First-principles data

According to r²SCAN+U, CoInGaO4 [Imma] has a square root of the a-axis mean-square displacement of Co at 298 K of 0.071 angstrom, a u_rms(Co) along b at 298 K of 0.073 angstrom, a √⟨u_c²⟩ of Co at 298 K of 0.068 angstrom, a square root of the a-axis mean-square displacement of In at 298 K of 0.068 angstrom, a u_rms(In) along b at 298 K of 0.058 angstrom and a √⟨u_c²⟩ of In at 298 K of 0.065 angstrom.
According to r2SCAN, Sr7CaPd2O12 [R32] has a √⟨u_c²⟩ of O at 298 K of 0.078 angstrom and a r.m.s. amplitude of thermal vibration of O transverse to the c-axis at T = 298 K of 0.085 angstrom.
At the r2SCAN level, Ba2Pd(AsO4)2 [C2/m] shows a square root of the a-axis mean-square displacement of As at 298 K of 0.083 angstrom, a u_rms(As) along b at 298 K of 0.088 angstrom, a √⟨u_c²⟩ of As at 298 K of 0.091 angstrom, a square root of the a-axis mean-square displacement of O at 298 K of 0.103 angstrom, a u_rms(O) along b at 298 K of 0.122 angstrom and a √⟨u_c²⟩ of O at 298 K of 0.121 angstrom.
At the r2SCAN level, PrPdZn [P-62m] shows a √⟨u_c²⟩ of Pr at 298 K of 0.098 angstrom, a r.m.s. amplitude of thermal vibration of Pr transverse to the c-axis at T = 298 K of 0.097 angstrom, a √⟨u_c²⟩ of Pd at 298 K of 0.109 angstrom, a r.m.s. amplitude of thermal vibration of Pd transverse to the c-axis at T = 298 K of 0.109 angstrom, a √⟨u_c²⟩ of Zn at 298 K of 0.110 angstrom and a r.m.s. amplitude of thermal vibration of Zn transverse to the c-axis at T = 298 K of 0.124 angstrom.
At the r²SCAN+U level, defect pyrochlore CsFe2F6 [Pnma] shows a square root of the a-axis mean-square displacement of Cs at 298 K of 0.151 angstrom, a u_rms(Cs) along b at 298 K of 0.170 angstrom, a √⟨u_c²⟩ of Cs at 298 K of 0.152 angstrom, a square root of the a-axis mean-square displacement of Fe at 298 K of 0.096 angstrom, a u_rms(Fe) along b at 298 K of 0.087 angstrom and a √⟨u_c²⟩ of Fe at 298 K of 0.092 angstrom.
According to r2SCAN, AuAsO4 [C2/c] has a square root of the a-axis mean-square displacement of Au at 298 K of 0.089 angstrom, a u_rms(Au) along b at 298 K of 0.106 angstrom, a √⟨u_c²⟩ of Au at 298 K of 0.086 angstrom, a square root of the a-axis mean-square displacement of As at 298 K of 0.082 angstrom, a u_rms(As) along b at 298 K of 0.108 angstrom and a √⟨u_c²⟩ of As at 298 K of 0.084 angstrom.
At the r2SCAN level, NdAl3(BO3)4 [C2/c] shows a square root of the a-axis mean-square displacement of B at 298 K of 0.065 angstrom, a u_rms(B) along b at 298 K of 0.059 angstrom, a √⟨u_c²⟩ of B at 298 K of 0.068 angstrom, a square root of the a-axis mean-square displacement of O at 298 K of 0.074 angstrom, a u_rms(O) along b at 298 K of 0.068 angstrom and a √⟨u_c²⟩ of O at 298 K of 0.077 angstrom.
According to r2SCAN, Ca2Zr7O16 [R-3] has a √⟨u_c²⟩ of Ca at 298 K of 0.078 angstrom, a r.m.s. amplitude of thermal vibration of Ca transverse to the c-axis at T = 298 K of 0.088 angstrom, a √⟨u_c²⟩ of Zr at 298 K of 0.057 angstrom, a r.m.s. amplitude of thermal vibration of Zr transverse to the c-axis at T = 298 K of 0.057 angstrom, a √⟨u_c²⟩ of O at 298 K of 0.076 angstrom and a r.m.s. amplitude of thermal vibration of O transverse to the c-axis at T = 298 K of 0.076 angstrom.
At the r2SCAN level, CrB-type CaSi shows a square root of the a-axis mean-square displacement of Ca at 298 K of 0.091 angstrom, a u_rms(Ca) along b at 298 K of 0.092 angstrom, a √⟨u_c²⟩ of Ca at 298 K of 0.089 angstrom, a square root of the a-axis mean-square displacement of Si at 298 K of 0.092 angstrom, a u_rms(Si) along b at 298 K of 0.090 angstrom and a √⟨u_c²⟩ of Si at 298 K of 0.080 angstrom.
According to r2SCAN, BaZnV2O7 [P2_1/c] has a square root of the a-axis mean-square displacement of V at 298 K of 0.092 angstrom, a u_rms(V) along b at 298 K of 0.096 angstrom, a √⟨u_c²⟩ of V at 298 K of 0.101 angstrom, a square root of the a-axis mean-square displacement of O at 298 K of 0.128 angstrom, a u_rms(O) along b at 298 K of 0.120 angstrom and a √⟨u_c²⟩ of O at 298 K of 0.130 angstrom.
According to r2SCAN, Sr7Sn(BO3)6 [R-3] has a √⟨u_c²⟩ of O at 298 K of 0.095 angstrom and a r.m.s. amplitude of thermal vibration of O transverse to the c-axis at T = 298 K of 0.105 angstrom.
According to r2SCAN, EuGe3 [P63/mmc] has a √⟨u_c²⟩ of Eu at 298 K of 0.151 angstrom, a r.m.s. amplitude of thermal vibration of Eu transverse to the c-axis at T = 298 K of 0.096 angstrom, a √⟨u_c²⟩ of Ge at 298 K of 0.118 angstrom and a r.m.s. amplitude of thermal vibration of Ge transverse to the c-axis at T = 298 K of 0.101 angstrom.
According to r2SCAN, K2CuF4 [Cmce] has a square root of the a-axis mean-square displacement of K at 298 K of 0.109 angstrom, a u_rms(K) along b at 298 K of 0.143 angstrom, a √⟨u_c²⟩ of K at 298 K of 0.143 angstrom, a square root of the a-axis mean-square displacement of Cu at 298 K of 0.097 angstrom, a u_rms(Cu) along b at 298 K of 0.094 angstrom and a √⟨u_c²⟩ of Cu at 298 K of 0.094 angstrom.
At the r2SCAN level, Sr2YSbO6 [P21/c] shows a square root of the a-axis mean-square displacement of Sr at 298 K of 0.084 angstrom, a u_rms(Sr) along b at 298 K of 0.088 angstrom, a √⟨u_c²⟩ of Sr at 298 K of 0.085 angstrom, a square root of the a-axis mean-square displacement of Y at 298 K of 0.061 angstrom, a u_rms(Y) along b at 298 K of 0.061 angstrom and a √⟨u_c²⟩ of Y at 298 K of 0.061 angstrom.
According to r2SCAN, YBO3 [P-1] has a square root of the a-axis mean-square displacement of Y at 298 K of 0.066 angstrom, a u_rms(Y) along b at 298 K of 0.063 angstrom, a √⟨u_c²⟩ of Y at 298 K of 0.065 angstrom, a square root of the a-axis mean-square displacement of B at 298 K of 0.070 angstrom, a u_rms(B) along b at 298 K of 0.070 angstrom and a √⟨u_c²⟩ of B at 298 K of 0.070 angstrom.
According to r2SCAN, SrBiSbO6 [P-31c] has a √⟨u_c²⟩ of O at 298 K of 0.099 angstrom and a r.m.s. amplitude of thermal vibration of O transverse to the c-axis at T = 298 K of 0.092 angstrom.
At the r2SCAN level, Y2CuAuO4 [P-6m2] shows a √⟨u_c²⟩ of O at 298 K of 0.083 angstrom and a r.m.s. amplitude of thermal vibration of O transverse to the c-axis at T = 298 K of 0.093 angstrom.
According to r2SCAN, NdBi2O4Br [P4/mmm] has a √⟨u_c²⟩ of Nd at 298 K of 0.092 angstrom, a r.m.s. amplitude of thermal vibration of Nd transverse to the c-axis at T = 298 K of 0.070 angstrom, a √⟨u_c²⟩ of Bi at 298 K of 0.080 angstrom, a r.m.s. amplitude of thermal vibration of Bi transverse to the c-axis at T = 298 K of 0.078 angstrom, a √⟨u_c²⟩ of O at 298 K of 0.098 angstrom and a r.m.s. amplitude of thermal vibration of O transverse to the c-axis at T = 298 K of 0.081 angstrom.
According to r²SCAN+U, CaCoP4O12 [C2/c] has a square root of the a-axis mean-square displacement of P at 298 K of 0.085 angstrom, a u_rms(P) along b at 298 K of 0.083 angstrom, a √⟨u_c²⟩ of P at 298 K of 0.103 angstrom, a square root of the a-axis mean-square displacement of O at 298 K of 0.114 angstrom, a u_rms(O) along b at 298 K of 0.119 angstrom and a √⟨u_c²⟩ of O at 298 K of 0.124 angstrom.
At the r²SCAN+rVV10 level, LiGaBr3 [P2_1/m] shows a square root of the a-axis mean-square displacement of Br at 298 K of 0.145 angstrom, a u_rms(Br) along b at 298 K of 0.150 angstrom and a √⟨u_c²⟩ of Br at 298 K of 0.161 angstrom.
At the r²SCAN+rVV10 level, ordered Zr0.5Ti0.5S2 [P2/m] shows a square root of the a-axis mean-square displacement of S at 298 K of 0.090 angstrom, a u_rms(S) along b at 298 K of 0.083 angstrom and a √⟨u_c²⟩ of S at 298 K of 0.093 angstrom.
According to r²SCAN+U, FeTiO3 [Cc] has a square root of the a-axis mean-square displacement of Fe at 298 K of 0.070 angstrom, a u_rms(Fe) along b at 298 K of 0.074 angstrom, a √⟨u_c²⟩ of Fe at 298 K of 0.075 angstrom, a square root of the a-axis mean-square displacement of Ti at 298 K of 0.062 angstrom, a u_rms(Ti) along b at 298 K of 0.065 angstrom and a √⟨u_c²⟩ of Ti at 298 K of 0.061 angstrom.
According to r2SCAN, CaScO(BO3) [Pnma] has a square root of the a-axis mean-square displacement of B at 298 K of 0.073 angstrom, a u_rms(B) along b at 298 K of 0.077 angstrom, a √⟨u_c²⟩ of B at 298 K of 0.078 angstrom, a square root of the a-axis mean-square displacement of O at 298 K of 0.082 angstrom, a u_rms(O) along b at 298 K of 0.093 angstrom and a √⟨u_c²⟩ of O at 298 K of 0.098 angstrom.
According to r²SCAN+rVV10, IrSbSe4 [C2/m] has a square root of the a-axis mean-square displacement of Ir at 298 K of 0.090 angstrom, a u_rms(Ir) along b at 298 K of 0.061 angstrom, a √⟨u_c²⟩ of Ir at 298 K of 0.063 angstrom, a square root of the a-axis mean-square displacement of Sb at 298 K of 0.104 angstrom, a u_rms(Sb) along b at 298 K of 0.074 angstrom and a √⟨u_c²⟩ of Sb at 298 K of 0.072 angstrom.
At the r²SCAN+U level, La5V2O12 [C2] shows a square root of the a-axis mean-square displacement of La at 298 K of 0.068 angstrom, a u_rms(La) along b at 298 K of 0.071 angstrom, a √⟨u_c²⟩ of La at 298 K of 0.074 angstrom, a square root of the a-axis mean-square displacement of V at 298 K of 0.064 angstrom, a u_rms(V) along b at 298 K of 0.072 angstrom and a √⟨u_c²⟩ of V at 298 K of 0.088 angstrom.
According to r2SCAN, Li2B2S5 [Cmcm] has a square root of the a-axis mean-square displacement of S at 298 K of 0.139 angstrom, a u_rms(S) along b at 298 K of 0.130 angstrom and a √⟨u_c²⟩ of S at 298 K of 0.152 angstrom.
According to r2SCAN, SrVHO2 [P4/mmm] has a √⟨u_c²⟩ of Sr at 298 K of 0.075 angstrom, a r.m.s. amplitude of thermal vibration of Sr transverse to the c-axis at T = 298 K of 0.077 angstrom, a √⟨u_c²⟩ of V at 298 K of 0.062 angstrom, a r.m.s. amplitude of thermal vibration of V transverse to the c-axis at T = 298 K of 0.055 angstrom, a √⟨u_c²⟩ of O at 298 K of 0.093 angstrom and a r.m.s. amplitude of thermal vibration of O transverse to the c-axis at T = 298 K of 0.070 angstrom.
At the r2SCAN level, Li4FeN2 [P-1] shows a square root of the a-axis mean-square displacement of Li at 298 K of 0.137 angstrom, a u_rms(Li) along b at 298 K of 0.125 angstrom, a √⟨u_c²⟩ of Li at 298 K of 0.115 angstrom, a square root of the a-axis mean-square displacement of Fe at 298 K of 0.099 angstrom, a u_rms(Fe) along b at 298 K of 0.104 angstrom and a √⟨u_c²⟩ of Fe at 298 K of 0.082 angstrom.
According to r2SCAN, cuspidine (Ca4Si2O7F2) has a square root of the a-axis mean-square displacement of O at 298 K of 0.097 angstrom, a u_rms(O) along b at 298 K of 0.097 angstrom, a √⟨u_c²⟩ of O at 298 K of 0.110 angstrom, a square root of the a-axis mean-square displacement of F at 298 K of 0.099 angstrom, a u_rms(F) along b at 298 K of 0.097 angstrom and a √⟨u_c²⟩ of F at 298 K of 0.092 angstrom.
According to r2SCAN, ScCuSi [P-62m] has a √⟨u_c²⟩ of Sc at 298 K of 0.070 angstrom, a r.m.s. amplitude of thermal vibration of Sc transverse to the c-axis at T = 298 K of 0.073 angstrom, a √⟨u_c²⟩ of Cu at 298 K of 0.089 angstrom, a r.m.s. amplitude of thermal vibration of Cu transverse to the c-axis at T = 298 K of 0.079 angstrom, a √⟨u_c²⟩ of Si at 298 K of 0.066 angstrom and a r.m.s. amplitude of thermal vibration of Si transverse to the c-axis at T = 298 K of 0.074 angstrom.
According to r2SCAN, Ca2Al2O5 [Fmmm] has a square root of the a-axis mean-square displacement of O at 298 K of 0.075 angstrom, a u_rms(O) along b at 298 K of 0.080 angstrom and a √⟨u_c²⟩ of O at 298 K of 0.074 angstrom.
According to r2SCAN, ZrNbP [Pnma] has a square root of the a-axis mean-square displacement of P at 298 K of 0.065 angstrom, a u_rms(P) along b at 298 K of 0.060 angstrom and a √⟨u_c²⟩ of P at 298 K of 0.065 angstrom.